Simulation summary

Formula, Method, Remark, Result, observed
YCuO2(10-10) on SiO2(110) (I-42d), r²SCAN+rVV10 with HSE06 band edges, -, VBO (YCuO2 relative to SiO2) 2.92 eV; CBO (YCuO2 relative to SiO2) -0.98 eV, -
P21/c Sr2B2O5(001) on R-3m Sr3V2O8(01-12), r²SCAN+rVV10 with HSE06 band edges, -, VBO (Sr2B2O5 relative to Sr3V2O8) -0.05 eV; CBO (Sr2B2O5 relative to Sr3V2O8) 0.88 eV, -
ZnGa2Te4(100) on Cu2CdGeSe4(001), r²SCAN+rVV10 with HSE06 band edges, -, VBO (ZnGa2Te4 relative to Cu2CdGeSe4) -1.00 eV; CBO (ZnGa2Te4 relative to Cu2CdGeSe4) -0.29 eV, -
In2S3(001) on InGaP2(001) [zincblende (100)], r²SCAN+rVV10 with HSE06 band edges, -, VBO (In2S3 relative to InGaP2) -0.27 eV; CBO (In2S3 relative to InGaP2) -0.12 eV, -
ZnTe(110) on cubic CdSe(110), r²SCAN+rVV10 with dielectric-dependent hybrid r²SCAN band edges, -, VBO (ZnTe relative to CdSe) 0.93 eV, "the interface of ZnTe with CdSe: valence band offset = 0.7 eV (ZnTe's edge is the higher, derived from conduction offset and gaps)"
Ca4Sb2O(001) on TaON(11-1), r²SCAN+rVV10 with HSE06 band edges, -, VBO (Ca4Sb2O relative to TaON) 3.24 eV; CBO (Ca4Sb2O relative to TaON) 1.52 eV, -
InP(110) on NdScO3(001), r²SCAN+rVV10 with HSE06 band edges, 4f levels left out, VBO (InP relative to NdScO3) 2.30 eV; CBO (InP relative to NdScO3) -2.43 eV, -
hexagonal GaN(10-10) on SnO2(110), r²SCAN+rVV10 with HSE06 band edges, -, VBO (GaN relative to SnO2) 1.62 eV; CBO (GaN relative to SnO2) 1.97 eV, -
CuAlSe2(110) on CuBr(110), r²SCAN+rVV10 with dielectric-dependent hybrid r²SCAN band edges, this method missed its lab check, VBO (CuAlSe2 relative to CuBr) 0.27 eV; CBO (CuAlSe2 relative to CuBr) 0.15 eV, -
Pnnm CaBr2(100) on P-1 HfZrO4(110) [baddeleyite (110)], r²SCAN+rVV10 with HSE06 band edges, -, VBO (CaBr2 relative to HfZrO4) 0.23 eV; CBO (CaBr2 relative to HfZrO4) 0.74 eV, -
"P-4m2 AlInP2(112) [zincblende (110)] on I-42d ZnSnAs2(110), fit 3", HSE06, not checked against measurements, VBO (AlInP2 relative to ZnSnAs2) -0.83 eV; CBO (AlInP2 relative to ZnSnAs2) 0.70 eV, -
AgScSe2(0001) on BAs(111)B, r²SCAN+rVV10 with HSE06 band edges, -, VBO (AgScSe2 relative to BAs) -0.38 eV; CBO (AgScSe2 relative to BAs) -0.78 eV, -